| Compound | Symmetry | Case | Method | net unpaired spin on all aluminum atoms combined [electrons] | net unpaired spin on all mercury atoms combined [electrons] | net unpaired spin on all oxygen atoms combined [electrons] |
|---|---|---|---|---|---|---|
| α-Al2O3 | R-3c, #167 | Al-site Hg (Hg_{Al}), net charge +1, spin quantum number 1, approx. C3 local symmetry | HSE06 hybrid DFT | -0.02 | 0.42 | 1.60 |